DFT results

Cr<sub>4</sub>NiGaS<sub>8</sub> [F-43m] by PBEsol+DMFT -> largest local d moment surviving at long times in the paramagnet 2.974 μ_B, largest equal-time local magnetic moment of any d shell 3.226 μ_B
CaCrF<sub>6</sub> [R-3m] by PBEsol+DMFT -> largest local d moment surviving at long times in the paramagnet 1.954 μ_B, largest equal-time local magnetic moment of any d shell 2.198 μ_B
MnRhCoGe [F-43m], -2% strain applied along the [111] axis by PBEsol+DMFT -> largest local d moment surviving at long times in the paramagnet 3.627 μ_B, largest equal-time local magnetic moment of any d shell 3.769 μ_B
Fe6Mn3PdNi2 [P4/mmm] by PBEsol+DMFT -> largest local d moment surviving at long times in the paramagnet 1.309 μ_B, largest equal-time local magnetic moment of any d shell 2.235 μ_B, m*/m<sub>band</sub> 2.557
Zr<sub>2</sub>PdAuGa<sub>2</sub> [P-3m1], P-3m1 configuration, 25% heteroatomic pairs by PBEsol+DMFT -> largest local d moment surviving at long times in the paramagnet 0.036 μ_B, largest equal-time local magnetic moment of any d shell 0.825 μ_B, m*/m<sub>band</sub> 1.004
Hf<sub>2</sub>MoCo<sub>6</sub>Al<sub>3</sub> [P4/mmm], +2.4% biaxial strain parallel to (001) by PBEsol+DMFT -> largest local d moment surviving at long times in the paramagnet 0.678 μ_B, largest equal-time local magnetic moment of any d shell 1.814 μ_B, m*/m<sub>band</sub> 1.749
Fe<sub>5</sub>B<sub>2</sub>Si [I4/mcm] by PBEsol+DMFT -> largest local d moment surviving at long times in the paramagnet 0.922 μ_B, largest equal-time local magnetic moment of any d shell 1.931 μ_B, m*/m<sub>band</sub> 2.258
NaFeAlH6 [P312], -0.75% biaxial strain in the (0001) plane by PBEsol+DMFT -> largest local d moment surviving at long times in the paramagnet 0.000 μ_B, largest equal-time local magnetic moment of any d shell 1.294 μ_B
alpha-TiPt by PBEsol+DMFT -> largest local d moment surviving at long times in the paramagnet 0.226 μ_B, largest equal-time local magnetic moment of any d shell 1.613 μ_B, m*/m<sub>band</sub> 1.204
PtNi<sub>2</sub>In [I-4m2] by PBEsol+DMFT -> largest local d moment surviving at long times in the paramagnet 0.335 μ_B, largest equal-time local magnetic moment of any d shell 1.014 μ_B, m*/m<sub>band</sub> 1.978
AgP<sub>2</sub>VS<sub>6</sub> [P2/c] by PBEsol+DMFT -> largest local d moment surviving at long times in the paramagnet 1.978 μ_B, largest equal-time local magnetic moment of any d shell 2.458 μ_B, m*/m<sub>band</sub> 2.469
MoWSi<sub>4</sub> [P4/nmm], +1% biaxial strain parallel to (001) by PBEsol+DMFT -> largest local d moment surviving at long times in the paramagnet 0.085 μ_B, largest equal-time local magnetic moment of any d shell 1.666 μ_B, m*/m<sub>band</sub> 1.030
MnAl<sub>6</sub>Ge<sub>2</sub> [P-62m] by PBEsol+DMFT -> largest local d moment surviving at long times in the paramagnet 0.495 μ_B, largest equal-time local magnetic moment of any d shell 1.898 μ_B, m*/m<sub>band</sub> 1.467
Hf<sub>6</sub>CrSn<sub>2</sub> [P-62m], +2.4% biaxial strain parallel to (10-10) by PBEsol+DMFT -> largest local d moment surviving at long times in the paramagnet 0.282 μ_B, largest equal-time local magnetic moment of any d shell 1.995 μ_B, m*/m<sub>band</sub> 1.060
TiTa4Fe5 [P4/mmm], -1.2% biaxial strain in the (001) plane by PBEsol+DMFT -> largest local d moment surviving at long times in the paramagnet 0.805 μ_B, largest equal-time local magnetic moment of any d shell 1.824 μ_B, m*/m<sub>band</sub> 1.954
tetragonal Zn2MnSrBaAs2O2 [I4mm, tetragonal], +0.5% (001) biaxial strain by PBEsol+DMFT -> largest local d moment surviving at long times in the paramagnet 4.668 μ_B, largest equal-time local magnetic moment of any d shell 4.700 μ_B